- Ta2RhGa3 [P63/mmc]: r²SCAN reflectivity at 450 nm 51 %, reflectivity at 550 nm 46 %, reflectivity at 633 nm 52 %, reflectivity at 650 nm 53 %